Q: What does transition-state theory on HSE06-D3(BJ)//r²SCAN+rVV10 give for the reaction Si-H* + BuSH → Si-SBu* + H2 (BuSH = butanethiol) on β-Si3N4(0001) with Si-H and NH surface densities of 6.0 and 6.0 nm⁻² (lateral cell area 1.50 nm², under 10 Pa of gas) (remark: r2SCAN+rVV10 missed its lab check on sticking probabilities)?
A: The log10 of the net rate per site in s⁻¹, ignoring competing reactions (150 °C) is -17.9, the log10 of the net rate per site in s⁻¹, ignoring competing reactions (250 °C) is -14.7, the log10 of the net rate per site in s⁻¹, ignoring competing reactions (350 °C) is -12.4 and the log10 of the net rate per site in s⁻¹, ignoring competing reactions (450 °C) is -10.8.

Task: estimate the B2GP-PLYP-D3(BJ)//ωB97X-D3(BJ) result for the gas-phase dissociative electron attachment e⁻ + Ir(acac)(CO)2 → Ir(acac)(CO)⁻ + CO (acac: acetylacetonato) (remark: not checked against measurements).
Answer: thermochemical threshold energy at 0 K 1.42 eV

Task: estimate the DFT-r2SCAN result for a free-standing (111) nanofilm (thickness 4.97 nm) of NiSi2 [Fm-3m] (48-atomic-layer slab, Si-terminated on both sides, unrelaxed spacing of 0.78 Å to the subsurface Ni layer, T = 300 K, transport along [10-1], projected onto atomic spheres).
Answer: share of the ballistic conductance (layer 1 from the top, Si) 1.8 %, share of the ballistic conductance (layer 2 from the top, Ni) 4.2 %, share of the ballistic conductance (layer 3 from the top, Si) 0.7 %, share of the ballistic conductance (layer 4 from the top, Si) 0.9 %, share of the ballistic conductance (layer 5 from the top, Ni) 3.5 % and share of the ballistic conductance (layer 6 from the top, Si) 1.1 %

Task: estimate the r²SCAN on r²SCAN+rVV10 geometries result for a Pca2_1 ZrO2 (101) slab in vacuum (8 cation layers) (polar axis: c, surface substitution: one O by 2 F, substitutions per face: 3, cell area: 37 Å²) (remark: not checked against measurements; it may have no barrier to the lower form; only metastable).
Answer: vacuum level at the polarization's positive face minus that at its negative face -1.05 eV

Task: estimate the transition-state theory on rev-vdW-DF2//r²SCAN+rVV10 result for the reaction C4H7O2* + H* → nPrCOOH at a full inhibitor layer of butanoic acid (bound by nPrCOOH + OH* → C4H7O2* + H2O; 5.0 per nm²) on a-HfO2 with an OH site density of 6.7 sites/nm² (slab cell with a surface area of 1.19 nm²) (remark: r2SCAN+rVV10 missed its lab check on layers' densities and losses; one patch of a glass that a learned potential made; the loss may only thin the layer).
Answer: log10 of the net rate per site in s⁻¹, ignoring competing reactions (150 °C) -7.0, log10 of the net rate per site in s⁻¹, ignoring competing reactions (250 °C) -2.0, log10 of the net rate per site in s⁻¹, ignoring competing reactions (350 °C) 1.4 and log10 of the net rate per site in s⁻¹, ignoring competing reactions (450 °C) 3.7

Q: What does DFT-r2SCAN give for a Zn atom (bonded to 4 O; 2.64 Å from the defect) at an O vacancy (charge 0; the missing O was bonded to 2 In and 2 Zn; nearest metals In at 1.4 Å, Zn at 2.2 Å, Zn at 2.6 Å, Zn at 2.6 Å and In at 2.7 Å) in amorphous mixed oxide of indium, gallium and zinc in the atomic proportions 5:1:6 (remark: such values missed their lab check; a learned potential made the glass)?
A: The quadrupole coupling C_Q of ⁶⁷Zn is 19.9 MHz and the field-gradient asymmetry η is 0.37.

Q: What does harmonic transition-state theory on RPBE//rev-vdW-DF2 give for conversion of surface-bound cyclo[CCHCHCHCHCH] to cyclo[CCCHCHCHCH] by O adatoms, with OH* as co-product, on Ru(10-11)?
A: The log10 of the forward rate constant in s⁻¹ (200 °C, per site at unit coverages) is -2.2, the log10 of the forward rate constant in s⁻¹ (300 °C, per site at unit coverages) is 0.5, the log10 of the forward rate constant in s⁻¹ (400 °C, per site at unit coverages) is 2.5 and the log10 of the backward rate constant in s⁻¹ (300 °C, per site at unit coverages) is 3.7.

Q: What does PW6B95-D3(BJ)//ωB97X-D3(BJ) give for the gas-phase reaction CoCp(CO) + HOSiH2OSiH2OH → CoH(OSiH2OSiH2OH)Cp(CO) (second reactant: a molecular model of a pair of neighbouring silanols; surface modeled: silica) (remark: not checked against measurements; a proton relay through the neighboring OH wasn't searched, and can be far lower)?
A: The activation enthalpy at 298 K (from separated reactants, singlet path) is 83.5 kJ/mol.